compound	space group	case	theory	remark	effective mass of electrons [m₀]
CaSrNa2Sb2	#115	3/3 superlattice	r²SCAN	doubtful	0.61
GaIn3Se2S2	#6	-	PBEsol+D3(BJ)	-	0.22
InCdAgS3	#8	-	r²SCAN	-	0.13
Bi2Ag2Sr2Se3S3	#6	1/1 superlattice	GGA-PBEsol	-	0.28
GaAlRe2Si2	#99	1/1 superlattice	r2SCAN-L	-	0.54
ZrKO3	#12	-	HSE	-	1.04
GaInAg2O4	#10	1/1 superlattice	GGA-PBEsol	-	0.31
Sr2MnZnO2S2	P3m1	-	TM	doubtful	0.25
cadmium carbodiimide	#166	-	r²SCAN	-	0.66
CuCNSe	#160	-	HSE	-	0.45
Gd2VAsO8	Pmma	2 + 2 superlattice	optB88-vdW+U+SOC	doubtful	3.05
AgLi3H4Se2S2	#1	1/1 superlattice	HSE	-	0.39
NaCaSb	F-43m	-	r²SCAN	-	0.54
TiZrK2O6	#8	1/1 superlattice	HSE	-	1.49
GaInRb2As2H2	#156	1/1 superlattice	optB88-vdW	doubtful: the gap is so narrow that the bands may be inverted	0.06
Ga4Se3STe2	#8	-	r²SCAN	-	0.38